Computed values

compound & symmetry & system & method & remark & magnetization M [μB per atom] \\
\hline
Gd6Ga2CO & Fm-3m & - & PBEsol & - & 4.28 \\
MnRh2 & No. 12 & constrained to the MnPd2 lattice & r²SCAN+rVV10 & - & 1.25 \\
Ba2Cu2CoO2S2 & I4/mmm & at 9 GPa & LDA & - & 0.19 \\
NbRuFe4 & No. 216 & - & r2SCAN & - & 1.86 \\
LaRuBiO6 & No. 149 & - & optB88-vdW & - & 0.22 \\
Fe2Pd & No. 227 & - & r2SCAN & - & 1.99 \\
CaCe2ZrO6 & No. 148 & - & PBEsol & - & 0.20 \\
Mn6FeCoNi4 & No. 139 & - & PBEsol & - & 2.05 \\
V2Zn5Fe & No. 21 & - & PBEsol & doubtful: two programs disagree under PBEsol & 0.11 \\
Ba3CaFe2O9 & No. 164 & - & rMS-RPBEl & - & 0.00 \\
half-Heusler VNiSb & - & under an applied pressure of 2.5 GPa & r2SCAN & - & 0.67 \\
L21 MnFe2Ga & No. 225 & - & HSE06 & not the ground state & 2.57 \\